DFT results

PbSnTe2 in R3m / HSE06 hybrid DFT / theoretical smallest direct gap 1.372 eV